DFT results

Au5Al3 (Cmmm)
functional: r2SCAN
mass density: 13.47 g/cc
mean nearest-neighbour distance: 2.720 Å
lattice parameter a: 6.829 Å
unit-cell parameter b: 8.766 Å
unit cell dimension c: 4.391 Å
first-shell ⟨d⟩ at the Au site: 2.896 Å

HfTaS3Te (P3m1)
functional: r2SCAN+rVV10
mass density: 7.125 g/cc
mean nearest-neighbour distance: 2.559 Å
lattice parameter a: 3.562 Å
unit cell dimension c: 12.37 Å
mean Ta-site bond distance (CN = 6): 2.508 Å

magnesium monosulfide (MgS) (P3m1)
functional: r2SCAN
mass density: 2.062 g/cc
mean nearest-neighbour distance: 2.451 Å
lattice parameter a: 4.015 Å
unit cell dimension c: 26.01 Å
mean Mg-site bond distance (CN = 4): 2.452 Å
observed: MgS (Fm-3m): density 2.68 g/cm³ (pycnometry)

Ca2CdSb2 (Cmc21)
functional: HSE06
mass density: 4.816 g/cc
mean nearest-neighbour distance: 2.986 Å
lattice parameter a: 4.643 Å
unit-cell parameter b: 17.53 Å
unit cell dimension c: 7.391 Å
first-shell ⟨d⟩ at the Ca site: 3.267 Å